The (110) face of ZrCuSiAs in P4/nmm was studied in r2SCAN meta-GGA, where its workfunction equals 4.21 eV.
Within r2SCAN+rVV10 with HSE06 band edges, the monoclinic LaTaO₄(001)/zircon-type ZrSiO₄(110) interface is found to have a valence band step from ZrSiO₄ to LaTaO₄ of 1.01 eV and a conduction band step from ZrSiO₄ to LaTaO₄ of -0.477 eV.
Within G0W0 with spin-orbit coupling, barite-type BaSeO₄ is found to have a calculated energy band gap of 7.48 eV.
W(110) on Nb2C(01−12) (anti-CdI2 structure) was studied in r2SCAN+rVV10, where its interface separation energy equals 4.19 J/m^2, its adhesion work (no more than twice the surface energy of the metal) equals 4.19 J/m^2, its angle of contact equals 85.9 ° and its interface spacing equals 1.77 Å.